Computed values

| formula | symmetry | case | functional | remark | result |
|---|---|---|---|---|---|
| Hf2Nb2CN2 | Imm2 | (100) surface, 8.8 Å film | HSE03 | - | calculated band gap E_g 0.00 eV |
| Co5NiSe8 | I-4m2 | O_i[0], supercell of 28 atoms | BLYP | - | DOS within ~0.4 eV of E_F 0.624 states/eV per atom |
| RbKTlFeO4 | I-4 | - | DFT (r2SCAN) | not the ground state | total magnetic moment per atom 0.62 μB per atom |
| FrZnBi(11-20) | P-6m2 | 7.0 Å thick film | DFT-PBEsol | - | E_vac − E_VBM 3.56 eV |
| Mg8SbAs3N2 | Amm2 | - | r2SCAN+D4 | - | DOS within ~0.4 eV of E_F 0.430 states/eV per atom |
| Li2CoGeS4 | Pc | S_i[0], supercell of 32 atoms | DFT-PBEsol | - | total magnetization of the cell 10 μB; largest single-site spin moment (m_max) 2.090 μB |
| RhPt | I41/amd | V_Pt[0], supercell of 32 atoms | rev-vdW-DF2 | - | DOS within ~0.4 eV of E_F 1.575 states/eV per atom |
| TiMo3Se5Te3 | P1 | neutral Se interstitial, 24-atom cell | HISS | - | DOS within ~0.4 eV of E_F 0.228 states/eV per atom |
| Pd5SnSe2 | - | Mn_Pd (10-fold site) in a sheet, 1 out of 20 | HISS | - | calculated energy separation between the highest filled and lowest empty states 0.000 eV; largest single-site spin moment (m_max) 4.357 μB |
| Cs2CaF4(001) | I4/mmm | 22.1 Å thick film | vdW-DF3-opt2 | - | specific surface energy 0.23 J m⁻² |
| Cu3In2 | P-3m1 | V_In[0], copper-rich, 45 atoms/cell | r2SCAN+D3(BJ)-ATM+SOC | doubtful | E_f 1.33 eV |
| Y4Zn3Sn(10-10) | R-3m | 7.3 Å thick film | WC | - | DOS within ~0.2 eV of E_F 0.934 states/eV per atom |